Formula; Space group; System; Method; Remark; Result
scheelite-type KIO₄; -; mobile electrons; r²SCAN+SOC; -; "thermopower at 900 K for a doping level of 1e+18 cm⁻³ -602 μV K⁻¹; thermopower at 900 K for a doping level of 1e+19 cm⁻³ -404 μV K⁻¹; thermopower at 900 K for a doping level of 1e+20 cm⁻³ -214 μV K⁻¹; thermopower at 900 K for a doping level of 1e+21 cm⁻³ -71 μV K⁻¹"
double perovskite Ca₂NaIO₆; -; mobile electrons; r²SCAN+SOC; -; "thermopower at 900 K for a doping level of 1e+18 cm⁻³ -601 μV K⁻¹; thermopower at 900 K for a doping level of 1e+19 cm⁻³ -403 μV K⁻¹; thermopower at 900 K for a doping level of 1e+20 cm⁻³ -214 μV K⁻¹; thermopower at 900 K for a doping level of 1e+21 cm⁻³ -71 μV K⁻¹"
Ba₂ZnScB₃O₉; No. 2; hole carriers; r²SCAN+SOC; The holes are so heavy that they may hop rather than move in bands, which the calculation assumes; "thermopower at 900 K for a doping level of 1e+18 cm⁻³ 820 μV K⁻¹; thermopower at 900 K for a doping level of 1e+19 cm⁻³ 621 μV K⁻¹; thermopower at 900 K for a doping level of 1e+20 cm⁻³ 423 μV K⁻¹; thermopower at 900 K for a doping level of 1e+21 cm⁻³ 223 μV K⁻¹"
In₃CuP₂Te₂; No. 115; mobile electrons; HSE06+SOC; -; "thermopower at 900 K for a doping level of 1e+18 cm⁻³ -332 μV K⁻¹; thermopower at 900 K for a doping level of 1e+19 cm⁻³ -177 μV K⁻¹; thermopower at 900 K for a doping level of 1e+20 cm⁻³ -120 μV K⁻¹"
Sr2ZnSbP; P21/m; electrons; r²SCAN+SOC; The undoped crystal's own electrons and holes change the coefficient by 10 μV/K or more up to 10¹⁸ per cm³ at 600 K and up to 10¹⁹ at 900 K, and the second set's often at heavier doping and lower temperature too. Those values, of which some even have their sign reversed, hang on the gap, and on giving electrons and holes the same relaxation time. r2SCAN usually makes a gap too narrow. HSE06 gives these bands a gap of 0.97 eV; "thermopower at 900 K for a doping level of 1e+18 cm⁻³ 61 μV K⁻¹; thermopower at 900 K for a doping level of 1e+19 cm⁻³ -434 μV K⁻¹; thermopower at 900 K for a doping level of 1e+20 cm⁻³ -308 μV K⁻¹; thermopower at 900 K for a doping level of 1e+21 cm⁻³ -129 μV K⁻¹"
monoclinic Li₂CO₃; -; hole carriers; r²SCAN+SOC; The holes are so heavy that they may hop rather than move in bands, which the calculation assumes; "thermopower at 900 K for a doping level of 1e+18 cm⁻³ 880 μV K⁻¹; thermopower at 900 K for a doping level of 1e+19 cm⁻³ 681 μV K⁻¹; thermopower at 900 K for a doping level of 1e+20 cm⁻³ 483 μV K⁻¹; thermopower at 900 K for a doping level of 1e+21 cm⁻³ 283 μV K⁻¹"
LiP; No. 14; hole carriers; r²SCAN+SOC; The undoped crystal's own electrons and holes change the coefficient by 10 μV/K or more up to 10¹⁸ per cm³ at 900 K, and the second set's often at heavier doping and lower temperature too. Those values hang on the gap, and on giving electrons and holes the same relaxation time. r2SCAN usually makes a gap too narrow. HSE06 gives these bands a gap of 1.49 eV; "thermopower at 900 K for a doping level of 1e+18 cm⁻³ 668 μV K⁻¹; thermopower at 900 K for a doping level of 1e+19 cm⁻³ 502 μV K⁻¹; thermopower at 900 K for a doping level of 1e+20 cm⁻³ 306 μV K⁻¹; thermopower at 900 K for a doping level of 1e+21 cm⁻³ 126 μV K⁻¹"
SrMgH4; Cmc21; holes; HSE06+SOC; -; "thermopower at 900 K for a doping level of 1e+18 cm⁻³ 658 μV K⁻¹; thermopower at 900 K for a doping level of 1e+19 cm⁻³ 460 μV K⁻¹; thermopower at 900 K for a doping level of 1e+20 cm⁻³ 273 μV K⁻¹; thermopower at 900 K for a doping level of 1e+21 cm⁻³ 122 μV K⁻¹"
InZn₃AgS₅; No. 1; mobile electrons; r²SCAN+SOC; -; "thermopower at 900 K for a doping level of 1e+18 cm⁻³ -430 μV K⁻¹; thermopower at 900 K for a doping level of 1e+19 cm⁻³ -238 μV K⁻¹; thermopower at 900 K for a doping level of 1e+20 cm⁻³ -89 μV K⁻¹"
Sr₃Ba₃As₄P₂; No. 189; mobile electrons; HSE06+SOC; -; "thermopower at 900 K for a doping level of 1e+18 cm⁻³ -534 μV K⁻¹; thermopower at 900 K for a doping level of 1e+19 cm⁻³ -382 μV K⁻¹; thermopower at 900 K for a doping level of 1e+20 cm⁻³ -201 μV K⁻¹; thermopower at 900 K for a doping level of 1e+21 cm⁻³ -86 μV K⁻¹"
AlZnAsSe; No. 160; mobile electrons; r²SCAN+SOC; -; "thermopower at 900 K for a doping level of 1e+18 cm⁻³ -415 μV K⁻¹; thermopower at 900 K for a doping level of 1e+19 cm⁻³ -232 μV K⁻¹; thermopower at 900 K for a doping level of 1e+20 cm⁻³ -138 μV K⁻¹"
Ag₂O₃; No. 43; hole carriers; r²SCAN+SOC; The undoped crystal's own electrons and holes change the coefficient by 10 μV/K or more up to 10¹⁹ per cm³ at 600 K and up to 10²⁰ at 900 K, and the second set's often at heavier doping and lower temperature too. Those values, of which some even have their sign reversed, hang on the gap, and on giving electrons and holes the same relaxation time. r2SCAN usually makes a gap too narrow. HSE06 gives these bands a gap of 1.71 eV; "thermopower at 900 K for a doping level of 1e+18 cm⁻³ -350 μV K⁻¹; thermopower at 900 K for a doping level of 1e+19 cm⁻³ -276 μV K⁻¹; thermopower at 900 K for a doping level of 1e+20 cm⁻³ 332 μV K⁻¹; thermopower at 900 K for a doping level of 1e+21 cm⁻³ 274 μV K⁻¹"
CaBi6V4O20; P-1; electrons; r²SCAN+SOC; The electrons are so heavy that they may hop rather than move in bands, which the calculation assumes; "thermopower at 900 K for a doping level of 1e+18 cm⁻³ -760 μV K⁻¹; thermopower at 900 K for a doping level of 1e+19 cm⁻³ -561 μV K⁻¹; thermopower at 900 K for a doping level of 1e+20 cm⁻³ -363 μV K⁻¹; thermopower at 900 K for a doping level of 1e+21 cm⁻³ -164 μV K⁻¹"
Ca₅SrSe₆; No. 12; mobile electrons; HSE06+SOC; -; "thermopower at 900 K for a doping level of 1e+18 cm⁻³ -630 μV K⁻¹; thermopower at 900 K for a doping level of 1e+19 cm⁻³ -432 μV K⁻¹; thermopower at 900 K for a doping level of 1e+20 cm⁻³ -238 μV K⁻¹; thermopower at 900 K for a doping level of 1e+21 cm⁻³ -78 μV K⁻¹"
PdK₂H₄; No. 139; hole carriers; r²SCAN+SOC; The holes are so heavy that they may hop rather than move in bands, which the calculation assumes; "thermopower at 900 K for a doping level of 1e+18 cm⁻³ 849 μV K⁻¹; thermopower at 900 K for a doping level of 1e+19 cm⁻³ 650 μV K⁻¹; thermopower at 900 K for a doping level of 1e+20 cm⁻³ 452 μV K⁻¹; thermopower at 900 K for a doping level of 1e+21 cm⁻³ 250 μV K⁻¹"
ZrCu₂Se₂S; No. 12; mobile electrons; HSE06+SOC; -; "thermopower at 900 K for a doping level of 1e+18 cm⁻³ -628 μV K⁻¹; thermopower at 900 K for a doping level of 1e+19 cm⁻³ -444 μV K⁻¹; thermopower at 900 K for a doping level of 1e+20 cm⁻³ -250 μV K⁻¹; thermopower at 900 K for a doping level of 1e+21 cm⁻³ -66 μV K⁻¹"
Zn₂CdS₃; No. 9; hole carriers; HSE06+SOC; -; "thermopower at 900 K for a doping level of 1e+18 cm⁻³ 734 μV K⁻¹; thermopower at 900 K for a doping level of 1e+19 cm⁻³ 535 μV K⁻¹; thermopower at 900 K for a doping level of 1e+20 cm⁻³ 339 μV K⁻¹; thermopower at 900 K for a doping level of 1e+21 cm⁻³ 155 μV K⁻¹"
ScTaO4; P21/c; electrons; HSE06+SOC; -; "thermopower at 900 K for a doping level of 1e+18 cm⁻³ -661 μV K⁻¹; thermopower at 900 K for a doping level of 1e+19 cm⁻³ -463 μV K⁻¹; thermopower at 900 K for a doping level of 1e+20 cm⁻³ -268 μV K⁻¹; thermopower at 900 K for a doping level of 1e+21 cm⁻³ -90 μV K⁻¹"
Cr₂PtO₈; No. 12; mobile electrons; r²SCAN+SOC; The undoped crystal's own electrons and holes change the coefficient by 10 μV/K or more up to 10¹⁹ per cm³ at 900 K, and the second set's often at heavier doping and lower temperature too. Those values hang on the gap, and on giving electrons and holes the same relaxation time. r2SCAN usually makes a gap too narrow. HSE06 gives these bands a gap of 2.12 eV; "thermopower at 900 K for a doping level of 1e+18 cm⁻³ -361 μV K⁻¹; thermopower at 900 K for a doping level of 1e+19 cm⁻³ -528 μV K⁻¹; thermopower at 900 K for a doping level of 1e+20 cm⁻³ -351 μV K⁻¹; thermopower at 900 K for a doping level of 1e+21 cm⁻³ -160 μV K⁻¹"
Zn₃Cs₂S₄; No. 72; mobile electrons; r²SCAN+SOC; -; "thermopower at 900 K for a doping level of 1e+18 cm⁻³ -598 μV K⁻¹; thermopower at 900 K for a doping level of 1e+19 cm⁻³ -402 μV K⁻¹; thermopower at 900 K for a doping level of 1e+20 cm⁻³ -218 μV K⁻¹; thermopower at 900 K for a doping level of 1e+21 cm⁻³ -85 μV K⁻¹"
Sr7W4O19; C2/m; holes; r²SCAN+SOC; The holes are so heavy that they may hop rather than move in bands, which the calculation assumes; "thermopower at 900 K for a doping level of 1e+18 cm⁻³ 860 μV K⁻¹; thermopower at 900 K for a doping level of 1e+19 cm⁻³ 662 μV K⁻¹; thermopower at 900 K for a doping level of 1e+20 cm⁻³ 464 μV K⁻¹; thermopower at 900 K for a doping level of 1e+21 cm⁻³ 265 μV K⁻¹"
2H-GaSb; -; mobile electrons; r²SCAN+SOC; The undoped crystal's own electrons and holes change the coefficient by 10 μV/K or more up to 10¹⁸ per cm³ at 600 K and up to 10¹⁹ at 900 K, and the second set's often at heavier doping and lower temperature too. Those values hang on the gap, and on giving electrons and holes the same relaxation time. r2SCAN usually makes a gap too narrow. HSE06 gives these bands a gap of 0.50 eV; "thermopower at 900 K for a doping level of 1e+18 cm⁻³ -186 μV K⁻¹; thermopower at 900 K for a doping level of 1e+19 cm⁻³ -271 μV K⁻¹; thermopower at 900 K for a doping level of 1e+20 cm⁻³ -208 μV K⁻¹; thermopower at 900 K for a doping level of 1e+21 cm⁻³ -116 μV K⁻¹"
Ca₄O₃F₂; No. 12; mobile electrons; HSE06+SOC; -; "thermopower at 900 K for a doping level of 1e+18 cm⁻³ -566 μV K⁻¹; thermopower at 900 K for a doping level of 1e+19 cm⁻³ -370 μV K⁻¹; thermopower at 900 K for a doping level of 1e+20 cm⁻³ -186 μV K⁻¹; thermopower at 900 K for a doping level of 1e+21 cm⁻³ -75 μV K⁻¹"
MgAg₂CaF₆; No. 14; mobile electrons; r²SCAN+SOC; -; "thermopower at 900 K for a doping level of 1e+18 cm⁻³ -552 μV K⁻¹; thermopower at 900 K for a doping level of 1e+19 cm⁻³ -355 μV K⁻¹; thermopower at 900 K for a doping level of 1e+20 cm⁻³ -170 μV K⁻¹"
MgCaLiSiN₃; No. 12; hole carriers; HSE06+SOC; -; "thermopower at 900 K for a doping level of 1e+18 cm⁻³ 705 μV K⁻¹; thermopower at 900 K for a doping level of 1e+19 cm⁻³ 507 μV K⁻¹; thermopower at 900 K for a doping level of 1e+20 cm⁻³ 312 μV K⁻¹; thermopower at 900 K for a doping level of 1e+21 cm⁻³ 139 μV K⁻¹"
Ba2VO2F5; P-1; holes; r²SCAN+SOC; The holes are so heavy that they may hop rather than move in bands, which the calculation assumes; "thermopower at 900 K for a doping level of 1e+18 cm⁻³ 810 μV K⁻¹; thermopower at 900 K for a doping level of 1e+19 cm⁻³ 612 μV K⁻¹; thermopower at 900 K for a doping level of 1e+20 cm⁻³ 413 μV K⁻¹; thermopower at 900 K for a doping level of 1e+21 cm⁻³ 213 μV K⁻¹"
TiLaNaO₄; No. 129; mobile electrons; r²SCAN+SOC; -; "thermopower at 900 K for a doping level of 1e+18 cm⁻³ -662 μV K⁻¹; thermopower at 900 K for a doping level of 1e+19 cm⁻³ -464 μV K⁻¹; thermopower at 900 K for a doping level of 1e+20 cm⁻³ -266 μV K⁻¹; thermopower at 900 K for a doping level of 1e+21 cm⁻³ -81 μV K⁻¹"
CeNa₈Si₆O₁₈; No. 166; mobile electrons; HSE06+SOC; The electrons are so heavy that they may hop rather than move in bands, which the calculation assumes; "thermopower at 900 K for a doping level of 1e+18 cm⁻³ -927 μV K⁻¹; thermopower at 900 K for a doping level of 1e+19 cm⁻³ -729 μV K⁻¹; thermopower at 900 K for a doping level of 1e+20 cm⁻³ -530 μV K⁻¹; thermopower at 900 K for a doping level of 1e+21 cm⁻³ -325 μV K⁻¹"
PdLa₂BaO₅; No. 127; hole carriers; r²SCAN+SOC; -; "thermopower at 900 K for a doping level of 1e+18 cm⁻³ 858 μV K⁻¹; thermopower at 900 K for a doping level of 1e+19 cm⁻³ 660 μV K⁻¹; thermopower at 900 K for a doping level of 1e+20 cm⁻³ 461 μV K⁻¹; thermopower at 900 K for a doping level of 1e+21 cm⁻³ 264 μV K⁻¹"
NbNaSe₂; No. 194; mobile electrons; HSE06+SOC; -; "thermopower at 900 K for a doping level of 1e+18 cm⁻³ -544 μV K⁻¹; thermopower at 900 K for a doping level of 1e+19 cm⁻³ -528 μV K⁻¹; thermopower at 900 K for a doping level of 1e+20 cm⁻³ -334 μV K⁻¹; thermopower at 900 K for a doping level of 1e+21 cm⁻³ -148 μV K⁻¹"
YBaF₅; No. 15; hole carriers; HSE06+SOC; The holes are so heavy that they may hop rather than move in bands, which the calculation assumes; "thermopower at 900 K for a doping level of 1e+18 cm⁻³ 874 μV K⁻¹; thermopower at 900 K for a doping level of 1e+19 cm⁻³ 676 μV K⁻¹; thermopower at 900 K for a doping level of 1e+20 cm⁻³ 478 μV K⁻¹; thermopower at 900 K for a doping level of 1e+21 cm⁻³ 283 μV K⁻¹"
ordered CdTe₀.₂S₀.₈; No. 119; mobile electrons; HSE06+SOC; -; "thermopower at 900 K for a doping level of 1e+18 cm⁻³ -400 μV K⁻¹; thermopower at 900 K for a doping level of 1e+19 cm⁻³ -212 μV K⁻¹; thermopower at 900 K for a doping level of 1e+20 cm⁻³ -75 μV K⁻¹"